Computed values

When SnCl4 adsorbed on methylated a-SiO2 (SiOCH model) with 2.8 Si-CH3 and 1.4 OH per nm² (lateral cell area: 1.45 nm²) is calculated with transition-state theory on r2SCAN+rVV10 (remark: not checked against measurements; one patch of a glass that a learned potential made; the slab may have a lower form), the Ea(molecular desorption, 250 °C) in the Arrhenius rate law is 0.47 eV, the log10 of the pre-exponential factor for molecular desorption in s⁻¹ at 250 °C is 16.8, the log10 of the first-order rate constant for molecular desorption in s⁻¹ at 150 °C is 11.2, the log10 of the first-order rate constant for molecular desorption in s⁻¹ at 250 °C is 12.3 and the log10 of the first-order rate constant for molecular desorption in s⁻¹ at 350 °C is 13.0.